First-principles data

When an In atom (bonded to 5 O; 3.81 Å from the defect) at interstitial H (charge -1; as H on metal; nearest metals In at 2.0 Å, In at 2.0 Å, Zn at 2.4 Å, Zn at 2.9 Å and In at 3.1 Å) in low-density amorphous structure of InGaZnO₄ at 5.53 grams per cubic centimetre is calculated with LAK on r²SCAN geometries (remark: such values missed their lab check, which had only other elements; a learned potential made the glass; usually not the lowest form at this charge), the indium-115 quadrupolar coupling C_Q is 193 MHz.